{"compound": "Zn2Pd2Ba", "space_group": "Fddd", "method": "r²SCAN", "ΔHf [eV per atom]": -0.55}
{"compound": "Th5GeSe4", "space_group": "Immm", "method": "r²SCAN+rVV10", "ΔHf [eV per atom]": -1.61}